Simulation summary

When Sn3Se4Te2 in No. 12 is calculated with rVV10, the average bond length from Sn to its 6 closest atoms is 2.944 Å.

When Hf2SnS4Se2 in No. 8 is calculated with r²SCAN+D3(BJ), the average bond length from Sn to its 6 closest atoms is 2.597 Å and the average bond length from Hf to its 6 closest atoms is 2.599 Å.